Computed values

Crystal; Symmetry; Case; Method; Workfunction [eV]
(112)-oriented ZrCuSiP surface; P4/nmm; -; r2SCAN; 4.4
(210)-oriented CsCl-type RhBe surface; -; -; r2SCAN; 4.6
(110)-oriented Co3Al surface; Fm-3m; -; r2SCAN; 4.9
(112)-oriented CaMgTl surface; Pnma; -; r2SCAN+rVV10; 3.6
(221)-oriented LiWRu2 surface; Fm-3m; -; r2SCAN; 3.9
(013)-oriented Ir2Al3 surface; Immm; -; r2SCAN; 4.4
La2MgAl3; R-3m; (11-20) surface; r2SCAN+rVV10; 3.8
(111)-oriented LiAg3 surface; Pm-3m; -; r2SCAN; 4.0